Simulation summary

* Ru substituting for Ni at the coincidence interface of Si-terminated NiSi2(111) with O-terminated α-quartz SiO2(0001), most stable site, one solute atom per 0.88 nm², matched at 7:4 surface cells, rotated by 19.1°, SiO2 strained by 2.4% and 2.4%: r²SCAN (remark: an idealized interface, with no sites tried inside the SiO2; the partner has distorted) nearest Si neighbor distance of the Ru solute 2.28 Å, nearest Ni neighbor distance of the Ru solute 2.61 Å, net Bader charge of the Ru solute -0.91 e, atomic volume of the Ru solute (Voronoi) 13.5 Å^3
* Ru substituting for Si at the coincidence interface of C54 TiSi2(001) with Si-terminated 3C-SiC(111), lowest-energy site, 0.59 nm² per solute atom, 3:7 surface-cell supercell match, 10.7° in-plane twist, strain of 1.6% and 1% applied to SiC, a < b < c: r²SCAN (remark: an idealized interface, with no sites tried inside the SiC) nearest Si neighbor distance of the Ru solute 2.39 Å, nearest Ti neighbor distance of the Ru solute 2.62 Å, net Bader charge of the Ru solute -0.99 e, magnetic moment of the Ru solute (Hirshfeld) 0.00 Bohr magnetons, atomic volume of the Ru solute (Voronoi) 13.8 Å^3